Calculations on Ba3Mn2PuO9 in P-3m1 with r²SCAN+U yield a formation energy from the elements of -2.8 eV atom⁻¹. With r²SCAN+rVV10 shifted to the HSE06 gap, we obtain for monoclinic TmTlLiCl$_5$ in C2/c, #15 a long-wavelength index of refraction of 1.79, a high-frequency relative permittivity of 3.19, a refractive index n (λ = 589 nm) of 1.82, an optical birefringence (λ → ∞) of 0.060, a birefringence (λ = 589 nm) of 0.066 and a V$_d$ of 33.